First-principles data

crystal, space group, case, functional, result
orthorhombic NiGe (101), "Pnma, no. 62", nonmagnetic calculation, r²SCAN, surface energy γ 1.50 J/m2
orthorhombic Fe8Mn4Y, "Fmm2, no. 42", -, r²SCAN, volumetric mass density 6.97 g/cm3; energy relative to the most stable decomposition products 64 meV/atom; atomisation energy per atom 4.16 eV per atom; DOS at the Fermi level 0.69 per eV per atom